Calculated properties

## monoclinic gallium sesquioxide, (Va$_{\mathrm{Ga}}$–Mg$_{\mathrm{Ga}}$) defect complex, on Ga bonded to 4 O at 1.84 Å on average and Ga bonded to 6 O at 2.00 Å on average, magnetization 2 μB per cell at charge -2 and 1 μB per cell at charge -3, not the lowest-energy form at charge -3
HSE06 hybrid DFT results
remark: the pair isn't bound at some charges; its two charges lie on unlike sites; from an extrapolated curve; such barriers missed their lab check, and real ones can be far lower
classical thermal barrier for electron capture from the 1D configuration-coordinate model, starting charge state -2: 0.02 eV

## 4H-SiC [P63mc], vanadium (V, which isn't a vacancy) on Si's site next to a vacancy of Si, on the hexagonal site of Si and the quasi-cubic site of Si, net spin 0 μB at charge +1 and 1 μB at charge 0, in a metastable form at charge +1
HISS results
remark: the same atoms are lower as another defect; the spin is unsure; may be a broken-symmetry spin state; a lower electronic state was found; such barriers missed their lab check, and real ones can be far lower
classical h⁺ capture barrier (CCD curve crossing, q$_{initial}$ = 0): 0.04 eV
E$_{b}$ (Marcus), hole capture, q = 0: 0.04 eV

## monoclinic hafnium(IV) oxide, (H$_{\mathrm{i}}$–Si$_{\mathrm{Hf}}$) defect complex, overall spin moment 0 μB when the defect charge is +1, 1 μB when it is 0
HISS results
remark: one charge is never the lowest (negative U); one vibration describes it poorly; from an extrapolated curve; such barriers missed their lab check, and real ones can be far lower
classical thermal barrier for electron capture from the 1D configuration-coordinate model, starting charge state +1: 0.32 eV
Marcus electron-capture barrier, q = +1: 0.22 eV

## alpha-Al2O3 [R-3c], C on O's site next to interstitial H, net spin 1 μB at charge -2 and 0 μB at charge -3
HISS results
remark: one charge is never the lowest (negative U); the pair isn't bound at some charges; the carrier changes its orbital on the way; from an extrapolated curve; such barriers missed their lab check, and real ones can be far lower
classical h⁺ capture barrier (CCD curve crossing, q$_{initial}$ = -3): 1.13 eV